Computed values

Within GGA-PBEsol, a nanosheet of WReS4 is found to have a heat of formation of -0.61 eV per atom.